Simulation summary

SiO2 on Si(110), Si dangling bond (backed by three Si, a centre of the Pb family) near the interface, 0.7 Å into the Si from interface 2, total charge 0, reaction: Si• + HF → Si-F + H
functional: RPBE
remark: one path at one site in one model; an end point may not be fully relaxed; not checked against measurements
ΔE_rxn (separated reactants → separated products): 0.92 eV

near-interface Ge dangling bond with three Ge back-bonds at HfO2/Ge(001), 0.7 Å into the Ge from interface 2, the lower (001) face of Ge against HfO2, total charge 0, reaction: Ge• + H2 → Ge-H + H
functional: r2SCAN+rVV10
remark: one path at one site in one model; an end point may not be fully relaxed; not checked against measurements
ΔE_rxn (separated reactants → separated products): 1.49 eV

C dangling bond (backed by three Si, a C adatom over a second-layer C) near the interface of SiO2 on the polar faces of 4H-SiC (model 2), 0.5 Å into the amorphous SiO2 from interface 1, the Si face, (0001), of 4H-SiC against SiO2, total charge 0, reaction: C• + H2 → C-H + H
functional: r2SCAN+rVV10
remark: one path at one site in one model; the same calculation in HSE06 missed its lab check
ΔE_rxn (separated reactants → separated products): 0.02 eV

N dangling bond (backed by two Si) near the interface of Si3N4 on the polar faces of GaN, 2.4 Å into the amorphous Si3N4 from interface 2, the N face, (000-1), of GaN against Si3N4, total charge 0, reaction: N• + H2 → N-H + H
functional: r2SCAN+rVV10
remark: one path at one site in one model; not checked against measurements
ΔE_rxn (separated reactants → separated products): 0.52 eV